Calculated properties

## neutral Cl atom interacting with a neutral Te atom in vacuum, lowest electronic state found, relative to the separated-atom limit
scalar-relativistic r²SCAN results
remark: not checked against measurements
interaction energy (1.2 Å apart): 71.11 eV
interaction energy (1.3 Å apart): 46.98 eV
interaction energy (1.4 Å apart): 30.09 eV
interaction energy (1.5 Å apart): 18.48 eV
interaction energy (1.6 Å apart): 10.62 eV
interaction energy (1.8 Å apart): 1.976 eV

## neutral Cd atom interacting with a neutral Pt atom in vacuum, lowest electronic state found, relative to the separated-atom limit
scalar-relativistic CCSD(T) results
remark: not checked against measurements; lacks spin-orbit coupling, which matters here
interaction energy (1.1 Å apart): 191.0 eV
interaction energy (1.2 Å apart): 123.8 eV
interaction energy (1.3 Å apart): 80.40 eV
interaction energy (1.4 Å apart): 52.04 eV
interaction energy (1.5 Å apart): 33.29 eV
interaction energy (1.6 Å apart): 20.84 eV

## neutral F atom interacting with a neutral Pb atom in vacuum, lowest electronic state found, relative to the separated-atom limit
scalar-relativistic ωB97M-V results
remark: not checked against measurements; lacks spin-orbit coupling, which matters here
interaction energy (0.9 Å apart): 143.4 eV
interaction energy (1 Å apart): 90.14 eV
interaction energy (1.1 Å apart): 55.74 eV
interaction energy (1.2 Å apart): 32.69 eV
interaction energy (1.3 Å apart): 17.98 eV
interaction energy (1.4 Å apart): 8.717 eV

## an isolated pair of neutral K and Zr atoms, lowest electronic state found, relative to the separate atoms
scalar-relativistic MP2 results
remark: not checked against measurements
interaction energy (0.4 Å apart): 2639.4 eV
interaction energy (0.45 Å apart): 1875.6 eV
interaction energy (0.5 Å apart): 1376.7 eV
interaction energy (0.6 Å apart): 803.6 eV
interaction energy (0.7 Å apart): 500.4 eV
interaction energy (0.8 Å apart): 319.5 eV

## neutral Na atom interacting with a neutral Sr atom in vacuum, lowest electronic state found, relative to the separated-atom limit
scalar-relativistic CCSD(T) results
remark: not checked against measurements
interaction energy (2.2 Å apart): 2.773 eV
interaction energy (2.4 Å apart): 1.827 eV
interaction energy (2.6 Å apart): 1.148 eV
interaction energy (2.8 Å apart): 0.649 eV
interaction energy (3 Å apart): 0.275 eV
interaction energy (3.25 Å apart): 0.024 eV

## neutral Li atom interacting with a neutral Bi atom in vacuum, lowest electronic state found, relative to the separated-atom limit
scalar-relativistic ωB97M-V results
remark: not checked against measurements; lacks spin-orbit coupling, which matters here
interaction energy (2.2 Å apart): -0.960 eV
interaction energy (2.4 Å apart): -1.430 eV

## neutral Ar atom interacting with a neutral Tl atom in vacuum, lowest electronic state found, relative to the separated-atom limit
scalar-relativistic MP2 results
remark: not checked against measurements; lacks spin-orbit coupling, which matters here
interaction energy (2.8 Å apart): 0.214 eV
interaction energy (3 Å apart): 0.063 eV
interaction energy (3.25 Å apart): -0.015 eV

## neutral Ar atom interacting with a neutral Sr atom in vacuum, lowest electronic state found, relative to the separated-atom limit
scalar-relativistic ωB97M-V results
remark: not checked against measurements
interaction energy (1.2 Å apart): 70.08 eV
interaction energy (1.3 Å apart): 50.01 eV
interaction energy (1.4 Å apart): 35.83 eV
interaction energy (1.5 Å apart): 25.83 eV
interaction energy (1.6 Å apart): 18.64 eV
interaction energy (1.8 Å apart): 9.618 eV